## a-SiO2 with a surface OH coverage of 4.1 per nm², reaction O-H* + Ru(EtCp)2 → O-Ru(EtCp)* + EtCpH (Ru(EtCp)2 = bis(ethylcyclopentadienyl)ruthenium) at a full inhibitor layer of benzotriazole (bound by benzotriazole + OH* → C6H4N3* + H2O; 2.1 per nm²), supercell area 1.45 nm², p_gas = 10 Pa
transition-state theory on r²SCAN+rVV10 results
remark: not checked against measurements; an unconfirmed saddle; one patch of a glass that a learned potential made; the separated products may be too high; the slab has a lower form; with estimated vibrations
log10 of the net turnover frequency in s⁻¹ at 150 °C, neglecting competing reactions: -21.4
log10 of the net turnover frequency in s⁻¹ at 250 °C, neglecting competing reactions: -18.0
log10 of the net turnover frequency in s⁻¹ at 350 °C, neglecting competing reactions: -15.6

## bare Ru(0001), reaction [C2H3O2]* + RuCpEt(CO)2 → [C2H3O2]Ru(C5H5)Et(CO)* + CO (RuCpEt(CO)2 = dicarbonyl(cyclopentadienyl)(ethyl)ruthenium) at a full inhibitor layer of acetic acid (bound by AcOH → C2H3O2* + ½ H2; 7.6 per nm²), 1.57 nm² cell, gas at 10 Pa
transition-state theory on rev-vdW-DF2//r²SCAN+rVV10 results
remark: not checked against measurements; a higher saddle may lie on the way; an unconfirmed saddle; with estimated vibrations
log10 of the net turnover frequency in s⁻¹ at 150 °C, neglecting competing reactions: -34.4
log10 of the net turnover frequency in s⁻¹ at 250 °C, neglecting competing reactions: -28.5
log10 of the net turnover frequency in s⁻¹ at 350 °C, neglecting competing reactions: -24.3

## amorphous Si3N4 with surface densities of 4.3 NH2 and 4.3 NH per nm², reaction N-H* + Si2Cl6 → N-SiCl3* + SiHCl3, supercell area 1.16 nm², p_gas = 10 Pa
transition-state theory on optB88-vdW//r²SCAN+rVV10 results
remark: r2SCAN+rVV10 missed its lab check on sticking probabilities; a higher saddle may lie on the way; includes a surface proton's move; its edge-sharing tetrahedra may be unusually reactive; one patch of a glass that a learned potential made; the slab has a lower form; with estimated vibrations
log10 of the net turnover frequency in s⁻¹ at 150 °C, neglecting competing reactions: 3.8
log10 of the net turnover frequency in s⁻¹ at 250 °C, neglecting competing reactions: 3.1
log10 of the net turnover frequency in s⁻¹ at 350 °C, neglecting competing reactions: 2.3
log10 of the net turnover frequency in s⁻¹ at 450 °C, neglecting competing reactions: 1.8

## Si(100)-(2×1) with Cl-Si-Si-Cl surface dimers (one Cl per dimer atom), reaction Cl* + SiHCl3 → H* + SiCl4, supercell area 1.18 nm², p_gas = 10 Pa
transition-state theory on optB88-vdW//r²SCAN+rVV10 results
remark: r2SCAN+rVV10 missed its lab check on sticking probabilities
log10 of the net turnover frequency in s⁻¹ at 150 °C, neglecting competing reactions: -19.1
log10 of the net turnover frequency in s⁻¹ at 250 °C, neglecting competing reactions: -15.5
log10 of the net turnover frequency in s⁻¹ at 350 °C, neglecting competing reactions: -13.1
log10 of the net turnover frequency in s⁻¹ at 450 °C, neglecting competing reactions: -11.3

## a-Ta2O5 with a surface OH coverage of 4.7 per nm², reaction C5H13O3Si* + H2 → C5H14O3Si + H* at a full inhibitor layer of trimethoxy(propyl)silane (bound by Si(nPr)(OMe)3 + H* → SiC5H13O2* + CH4O; 1.6 per nm²), supercell area 1.27 nm², p_gas = 10 Pa
transition-state theory on rev-vdW-DF2//r²SCAN+rVV10 results
remark: r2SCAN+rVV10 missed its lab check on layers' densities and losses; one patch of a glass that a learned potential made; the loss may only thin the layer; the slab has a lower form; with estimated vibrations
log10 of the net turnover frequency in s⁻¹ at 150 °C, neglecting competing reactions: -23.3
log10 of the net turnover frequency in s⁻¹ at 250 °C, neglecting competing reactions: -17.0
log10 of the net turnover frequency in s⁻¹ at 350 °C, neglecting competing reactions: -12.8
log10 of the net turnover frequency in s⁻¹ at 450 °C, neglecting competing reactions: -10.3

## clean (110) surface of molybdenum, reaction C6H5* + H2 → C6H6 + H* at a full inhibitor layer of benzenethiol (bound by PhSH → C6H5* + S* + ½ H2; 2.0 per nm²), supercell area 1.54 nm², p_gas = 10 Pa
transition-state theory on r²SCAN+rVV10 results
remark: this method missed its lab check on layers' densities and losses; a lower path may exist; the loss may only thin the layer; the saddle may be that of another motion
log10 of the net turnover frequency in s⁻¹ at 150 °C, neglecting competing reactions: -11.9
log10 of the net turnover frequency in s⁻¹ at 250 °C, neglecting competing reactions: -6.3
log10 of the net turnover frequency in s⁻¹ at 350 °C, neglecting competing reactions: -2.5
log10 of the net turnover frequency in s⁻¹ at 450 °C, neglecting competing reactions: 0.2

## a-WO3 with 4.1 OH/nm² (W native oxide model), reaction O-H* + MoCl5 → O-MoCl4* + HCl at a full inhibitor layer of butylphosphonic acid (bound by BuPO3H2 + OH* → PC4H10O3* + H2O; 1.4 per nm²), less one molecule per cell,, supercell area 1.46 nm², p_gas = 10 Pa
transition-state theory on rev-vdW-DF2//r²SCAN+rVV10 results
remark: not checked against measurements; one patch of a glass that a learned potential made; with estimated vibrations
log10 of the net turnover frequency in s⁻¹ at 250 °C, neglecting competing reactions: 1.2
log10 of the net turnover frequency in s⁻¹ at 400 °C, neglecting competing reactions: 0.7
log10 of the net turnover frequency in s⁻¹ at 550 °C, neglecting competing reactions: 0.4

## w-CoO(0001) with a bridging OH density of 5.7 × 10¹⁴ cm⁻² (Co native oxide model), reaction O-H* + Ru(EtCp)2 → O-Ru(EtCp)* + EtCpH (Ru(EtCp)2 = bis(ethylcyclopentadienyl)ruthenium) at a full inhibitor layer of acetylacetone (enol) (bound by Hacac + OH* → C5H7O2* + H2O; 2.8 per nm²), less one molecule per cell,, supercell area 1.40 nm², p_gas = 10 Pa
transition-state theory on optB88-vdW//r²SCAN+rVV10 results
remark: not checked against measurements; an unconfirmed saddle; other bonds change too; this method nearly closes the oxide's gap; with estimated vibrations
log10 of the net turnover frequency in s⁻¹ at 150 °C, neglecting competing reactions: -19.5
log10 of the net turnover frequency in s⁻¹ at 250 °C, neglecting competing reactions: -15.9
log10 of the net turnover frequency in s⁻¹ at 350 °C, neglecting competing reactions: -13.5